Au4Ge [Cmmm] by r2SCAN -> single-crystal elastic constant C44 29.0 GPa, single-crystal elastic constant C55 3.2 GPa, single-crystal elastic constant C66 20.2 GPa